Calculated properties

LAK on r2SCAN geometries run on amorphous InGaZnO4 of low density (5.24 g/cm³), O atom (bonded to 2 In and 2 Zn; to 1 In and 2 Zn without the defect; 3.17 Å from the defect) at an O vacancy (charge +2; the missing O was bonded to 3 In and 1 Zn; nearest metals In at 2.4 Å, In at 2.6 Å, Zn at 2.8 Å, In at 3.2 Å and Zn at 3.3 Å) (remark: such values missed their lab check; a learned potential made the glass; includes a lasting rearrangement of the glass) finished: ¹⁷O quadrupole coupling C_Q (eQV_zz/h) = 1.73 MHz